Simulation summary

## RbFeO₆I (space group P312)
vdW-DF-cx results
magnetic moment: 0.22 μB per atom

## Ru₄CoAu₄ (space group I4/mmm)
PBEsol results
magnetic moment: 0.36 μB per atom